First-principles data

[LDA] TaNbCo3Al3 (No. 99), +2% biaxial strain in the (001) plane: average DOS within approximately ±0.2 eV of the Fermi level = 0.824 states/eV per atom
[r2SCAN] BeAg2PbS4 (No. 121): average DOS within approximately ±0.2 eV of the Fermi level = 0.237 states/eV per atom, G_VRH = 18.52 GPa, aggregate Young's modulus Y (VRH) = 50.59 GPa, elastic modulus C11 = 73.70 GPa, elastic modulus C12 = 54.55 GPa, elastic modulus C13 = 55.99 GPa
[rev-vdW-DF2] SnGeTe3 (No. 162), -2% biaxial strain in the (0001) plane: average DOS within approximately ±0.2 eV of the Fermi level = 0.358 states/eV per atom, E_strain = 4.828 meV per atom, mean in-plane normal stress in the tension-positive convention = -1.277 GPa
[PBEsol] PdCu2Si (No. 139): average DOS within approximately ±0.2 eV of the Fermi level = 0.303 states/eV per atom, Fermi-surface average of vF = 7.820 10⁵ m/s
[LDA] NbAg4 (I4/m): average DOS within approximately ±0.2 eV of the Fermi level = 1.008 states/eV per atom
[PBEsol] Ta3Ru3Pd2 (Pmmm), -2.25% biaxial strain in the (100) plane: average DOS within approximately ±0.2 eV of the Fermi level = 0.721 states/eV per atom, E_strain = 19.90 meV per atom, mean in-plane normal stress in the tension-positive convention = -9.552 GPa
[SCAN] CdAl2B6 (No. 191): average DOS within approximately ±0.2 eV of the Fermi level = 0.111 states/eV per atom
[MS2] TiCuSiP (No. 129), on the lattice of ZrCuSiP: average DOS within approximately ±0.2 eV of the Fermi level = 0.242 states/eV per atom
[HSE06] ZrWS3Se (No. 6): average DOS within approximately ±0.2 eV of the Fermi level = 0.270 states/eV per atom
[mBEEF] PtAgF6 (No. 148): average DOS within approximately ±0.2 eV of the Fermi level = 1.020 states/eV per atom
[vdW-DF-cx] Cu2HgGeSe3Te (No. 8), +3.6% uniaxial strain along [010]: average DOS within approximately ±0.2 eV of the Fermi level = 0.079 states/eV per atom
[PBEsol+SOC] Gd2Pt5Si2 (P4/mmm): average DOS within approximately ±0.2 eV of the Fermi level = 0.461 states/eV per atom, largest single-site spin moment (m_max) = 6.753 μ_B, magnitude of the largest atomic orbital magnetic moment = 0.065 μ_B
[PBEsol] Au3Cd4 (No. 139), on the lattice of Au3Ag4: average DOS within approximately ±0.2 eV of the Fermi level = 0.245 states/eV per atom
[vdW-DF2] ordered Hf1.5Zr0.5Sb2O (No. 38): average DOS within approximately ±0.2 eV of the Fermi level = 0.173 states/eV per atom
[r2SCAN] ZrNi8 (I4/mmm), on the lattice of ZrIr8: average DOS within approximately ±0.2 eV of the Fermi level = 1.189 states/eV per atom, electron spin polarization in an energy window around EF = -73.17 %, largest single-site spin moment (m_max) = 0.644 μ_B
[AM05] V2Pt3 (No. 71), +1.5% biaxial strain in the (100) plane: average DOS within approximately ±0.2 eV of the Fermi level = 0.840 states/eV per atom